First-principles data

r²SCAN gives Fr<sub>2</sub>Se [Fm-3m, cubic] a volume of 53 Å³ per atom.
DD-RSH-CAM gives Pb substituting for Li in Li2GeF6 [P42/mnm] (1 in 8) a calculated gap between filled and empty levels of 5.492 eV, a net spin moment of the cell of 1 μB and a largest spin moment on one atom of 0.268 μB.